{"formula": "H-covered AlN(000-1) surface", "case": "reaction Zn(C2H5)2(g) + H* → ZnC2H5* + C2H6(g) (exchange with a surface group; the molecule's C atom bonds to the surface group's H atom, and the rest of the molecule stays on the surface) at a surface N atom, θ(H) = 3/4 of atop sites, 1.00 nm² surface cell", "xc": "r2SCAN+rVV10", "change in outward dipole moment per cell from the initial surface to the transition state [e Å]": -0.28, "post-step minus pre-step surface dipole moment per cell (outward positive, any released gas excluded) [e Å]": -0.29}
{"formula": "Ge(100)-2×1 with the dangling bond of every dimer atom saturated by one Br", "case": "etch step (*Ge)2(*GeBr)GeBr + H2O(g) + H2O(g) → (*Ge)2(*GeBr)Ge(OH) + HBr(g) + H2O(g) (H2O replacing Br, with a second H2O as the proton's relay), supercell cross-section 1.28 nm²", "xc": "r2SCAN+rVV10", "remark": "the saddle may be that of another motion", "change in outward dipole moment per cell from the initial surface to the transition state [e Å]": -0.05, "q_Hirshfeld(reacting Ge, TS) [e]": 0.18, "q_Hirshfeld(reacting Br, TS) [e]": -0.25}
{"formula": "clean monoclinic HfO2(-111)", "case": "reaction InMe3 → InMe2* + Me* (dissociative adsorption), slab area 1.31 nm² per cell", "xc": "r2SCAN+rVV10", "remark": "the saddle may be that of another motion", "change in outward dipole moment per cell from the initial surface to the transition state [e Å]": 0.30}
{"formula": "Si(100)-2×1 with the dangling bond of every dimer atom saturated by one F", "case": "etch step F(g) → F (on the site's own Si), with the surface's Si-Si parted (the first reaction of F• near the Si-Si dimer bond of (*Si)2(*SiF)SiF; biaxially strained by -2%), supercell cross-section 1.14 nm²", "xc": "r2SCAN+rVV10", "outward supercell dipole with surface-bound products minus that of the starting surface [e Å]": -0.04}
{"formula": "α-cristobalite SiO2(101) slab terminated by 4.9 single Si–OH groups per nm² of surface", "case": "etch step (*O)SiF3 + ClF3(g) → *OClF2 + SiF4(g) (ClF3 breaking the last Si-O back bond; once the site has reacted with 2 HF), supercell cross-section 1.63 nm²", "xc": "r2SCAN+rVV10", "remark": "the saddle covers only a later part of the step", "change in outward dipole moment per cell from the initial surface to the transition state [e Å]": -0.48}
{"formula": "hydroxylated α-Al2O3(0001), with 15.3 bridging OH per nm²", "case": "reaction O-H* + (O)2Si(OEt)2* → (O)3Si(OEt)* + EtOH (later ligand exchange; following O-H* + Si(OEt)4 → O-Si(OEt)3* + EtOH and then O-H* + O-Si(OEt)3* → (O)2Si(OEt)2* + EtOH; the grafted Si is bonded to two O of the surface), 1.37 nm² cell", "xc": "r2SCAN+rVV10", "post-step minus pre-step surface dipole moment per cell (outward positive, any released gas excluded) [e Å]": -0.24}
{"formula": "unpassivated GaAs(110) surface", "case": "etch step *GaCl2 + Cl2(g) → *GaCl2-Cl + Cl (on 1 As), where Cl is shared with Ga (Cl2 splitting its Cl-Cl bond; once the site has reacted with 2 Cl2), supercell cross-section 1.35 nm²", "xc": "r2SCAN+rVV10", "outward supercell dipole with surface-bound products minus that of the starting surface [e Å]": -0.05}
{"formula": "H-terminated 4H-SiC(0001) (one H per surface Si atom)", "case": "etch step (*C)2SiF2 + HF(g) → (*C)SiF3 + *CH (HF breaking the Si-C back bond; once the site has reacted with 1 HF), supercell cross-section 0.98 nm²", "xc": "r2SCAN+rVV10", "remark": "on the hexagonally stacked one of this polytype's two terraces; other bonds change too", "outward supercell dipole with surface-bound products minus that of the starting surface [e Å]": -0.05}